Simulation summary

1. MgHfPtZn (F-43m, no. 216): optB86b-vdW formation enthalpy -0.6 eV atom⁻¹
2. Na2Ca2AsP (P-4m2, no. 115): r2SCAN+D3(BJ) formation enthalpy -1.0 eV atom⁻¹
3. Ni2Ga2Sn (P-3m1, no. 164): HSE06 formation enthalpy -0.3 eV atom⁻¹
4. CsPbCO3F (P-6m2): RPA@r2SCAN formation enthalpy -1.9 eV atom⁻¹
5. Nb2Mo2CN2 (Imm2, no. 44): r2SCAN+SOC formation enthalpy -0.6 eV atom⁻¹
6. Rb3PSe4 (I-43m, no. 217): PBEsol formation enthalpy -0.8 eV atom⁻¹
7. BaSrMn2Sn2Sb2 (Amm2, no. 38): LDA (remark: doubtful: it includes the strain energy of another functional's geometry) formation enthalpy -0.2 eV atom⁻¹
8. BeMg2O3 (Imm2, no. 44): HSE06 formation enthalpy -2.6 eV atom⁻¹
9. SrMgSi3 (I-4m2): PBEsol formation enthalpy -0.2 eV atom⁻¹
10. NbRhCo2 (P4/mmm, no. 123): r2SCAN (remark: doubtful: it includes the strain energy of another functional's geometry) formation enthalpy -0.1 eV atom⁻¹
11. Cs5H3F2 (C2/m, no. 12): HSE06 (remark: doubtful: it includes the strain energy of another functional's geometry) formation enthalpy -1.2 eV atom⁻¹
12. Pt8Pd2ZnHg (I4/mmm, no. 139): LDA (remark: doubtful: it includes the strain energy of another functional's geometry) formation enthalpy -0.1 eV atom⁻¹